Calculated properties

formula  space group  functional  number of electrons in occupied 2p states per C atom  C 2p-band center vs. VBM (occupied states) [eV]  number of electrons in occupied 2p states per O atom  O 2p-band center vs. VBM (occupied states) [eV]
C16H14N2NiO5  P-1  r2SCAN+rVV10  2.5  -5.55  4.8  -3.97